Calculated properties

Q: What does r²SCAN give for SrSF [#64]?
A: The electronic contribution to the dielectric constant is 3.62, the ε_ion is 4.85, the refractive index is 1.90, the Δn is 0.280, the normal-incidence reflectance below the band gap is 0.097 and the electronic polarisability is 6.71 Å³ per formula unit.

Q: What does r²SCAN give for Ca2NH [#227]?
A: The electronic contribution to the dielectric constant is 4.83, the ε_ion is 10.8, the refractive index is 2.20, the Δn is 0.000, the normal-incidence reflectance below the band gap is 0.140 and the electronic polarisability is 8.53 Å³ per formula unit.

Task: estimate the r2SCAN and r2SCAN+rVV10 result for Tl3VSe4 [I-43m].
Answer: electronic contribution to the dielectric constant 8.59, ε_ion 12.0, refractive index 2.93, Δn 0.000, normal-incidence reflectance below the band gap 0.241 and electronic polarisability 39.5 Å³ per formula unit

Task: estimate the r2SCAN+U and HSE06 result for Fe2OF3 [#38].
Answer: electronic contribution to the dielectric constant 3.35, ε_ion 7.62, refractive index 1.83, Δn 0.275, normal-incidence reflectance below the band gap 0.086 and electronic polarisability 7.30 Å³ per formula unit

Q: What does HSE06 give for KNiPO4 [Pna21]?
A: The electronic contribution to the dielectric constant is 2.58, the refractive index is 1.61, the Δn is 0.053, the normal-incidence reflectance below the band gap is 0.054 and the electronic polarisability is 8.08 Å³ per formula unit.

Task: estimate the r²SCAN result for Ba3SrBiO6 [#148].
Answer: electronic contribution to the dielectric constant 4.37, ε_ion 21.1, refractive index 2.09, Δn 0.028, normal-incidence reflectance below the band gap 0.125 and electronic polarisability 25.7 Å³ per formula unit

Task: estimate the HSE06 result for GeI2 [#186].
Answer: electronic contribution to the dielectric constant 6.96, refractive index 2.64, Δn 0.551, normal-incidence reflectance below the band gap 0.203 and electronic polarisability 16.9 Å³ per formula unit

Q: What does HSE06 give for BiAlIrO6 [#163]?
A: The electronic contribution to the dielectric constant is 9.51, the refractive index is 3.08, the Δn is 0.237, the normal-incidence reflectance below the band gap is 0.260 and the electronic polarisability is 19.2 Å³ per formula unit.

Q: What does HSE06 give for Ba7Ti2Ta4O21 [R-3m]?
A: The electronic contribution to the dielectric constant is 4.32, the refractive index is 2.08, the Δn is 0.117, the normal-incidence reflectance below the band gap is 0.123 and the electronic polarisability is 59.8 Å³ per formula unit.

Task: estimate the r²SCAN result for HfAuIn [#216].
Answer: electronic contribution to the dielectric constant 18.8, ε_ion 3.05, refractive index 4.34, Δn 0.000, normal-incidence reflectance below the band gap 0.391 and electronic polarisability 13.6 Å³ per formula unit

Q: What does r²SCAN give for MgZnO2 [#26]?
A: The electronic contribution to the dielectric constant is 3.39, the ε_ion is 3.65, the refractive index is 1.84, the Δn is 0.029, the normal-incidence reflectance below the band gap is 0.088 and the electronic polarisability is 5.00 Å³ per formula unit.

Task: estimate the r2SCAN+U and HSE06 result for NiFeGaO4 [#91].
Answer: electronic contribution to the dielectric constant 4.47, ε_ion 7.11, refractive index 2.11, Δn 0.009, normal-incidence reflectance below the band gap 0.128 and electronic polarisability 9.24 Å³ per formula unit

Q: What does r²SCAN give for Pr3WO6(BO3) [P63]?
A: The electronic contribution to the dielectric constant is 4.15, the ε_ion is 10.4, the refractive index is 2.04, the Δn is 0.017, the normal-incidence reflectance below the band gap is 0.117 and the electronic polarisability is 22.7 Å³ per formula unit.

Task: estimate the HSE06 result for melilite-type Ca2ZnGe2O7.
Answer: electronic contribution to the dielectric constant 2.98, refractive index 1.73, Δn 0.010, normal-incidence reflectance below the band gap 0.071 and electronic polarisability 15.5 Å³ per formula unit

Q: What does r²SCAN give for Ta3O6N [Cm] (remark: has imaginary modes)?
A: The electronic contribution to the dielectric constant is 5.20, the refractive index is 2.28, the Δn is 0.012, the normal-incidence reflectance below the band gap is 0.152, the electronic polarisability is 19.1 Å³ per formula unit and the ωLO,max is 1039 cm^-1.

Q: What does r2SCAN and HSE06 give for YCrS3 [#62]?
A: The electronic contribution to the dielectric constant is 8.48, the ε_ion is 8.98, the refractive index is 2.91, the Δn is 0.123, the normal-incidence reflectance below the band gap is 0.239 and the electronic polarisability is 16.2 Å³ per formula unit.

Task: estimate the HSE06 result for Sr3Fe2O5Cl2 [I4/mmm].
Answer: electronic contribution to the dielectric constant 4.08, refractive index 2.02, Δn 0.106, normal-incidence reflectance below the band gap 0.114 and electronic polarisability 22.6 Å³ per formula unit

Q: What does r²SCAN give for KIn(TeO3)2 [#62]?
A: The electronic contribution to the dielectric constant is 3.62, the ε_ion is 4.99, the refractive index is 1.90, the Δn is 0.083, the normal-incidence reflectance below the band gap is 0.097 and the electronic polarisability is 18.1 Å³ per formula unit.

Task: estimate the HSE06 result for CaS2O7 [P-1].
Answer: electronic contribution to the dielectric constant 2.06, refractive index 1.43, Δn 0.028, normal-incidence reflectance below the band gap 0.032 and electronic polarisability 10.5 Å³ per formula unit

Q: What does r2SCAN and r2SCAN+rVV10 give for CuInTeS [#9]?
A: The electronic contribution to the dielectric constant is 10.5, the ε_ion is 2.96, the refractive index is 3.25, the Δn is 0.141, the normal-incidence reflectance below the band gap is 0.280 and the electronic polarisability is 18.2 Å³ per formula unit.

Q: What does HSE06 give for pyrochlore Hg2Ni2OF6?
A: The electronic contribution to the dielectric constant is 3.22, the refractive index is 1.79, the Δn is 0.000, the normal-incidence reflectance below the band gap is 0.081 and the electronic polarisability is 14.1 Å³ per formula unit.

Task: estimate the r2SCAN and r2SCAN+rVV10 result for Mg2TeS [#122].
Answer: electronic contribution to the dielectric constant 4.52, ε_ion 2.54, refractive index 2.13, Δn 0.006, normal-incidence reflectance below the band gap 0.130 and electronic polarisability 14.1 Å³ per formula unit

Q: What does r2SCAN and HSE06 give for CuZnP2O7 [C2]?
A: The electronic contribution to the dielectric constant is 3.04, the refractive index is 1.74, the Δn is 0.074, the normal-incidence reflectance below the band gap is 0.074, the electronic polarisability is 11.5 Å³ per formula unit and the ωLO,max is 1236 cm^-1.

Q: What does r2SCAN and HSE06 give for Ag2CuP4O12 [#15]?
A: The electronic contribution to the dielectric constant is 2.79, the ε_ion is 5.05, the refractive index is 1.67, the Δn is 0.021, the normal-incidence reflectance below the band gap is 0.063 and the electronic polarisability is 21.7 Å³ per formula unit.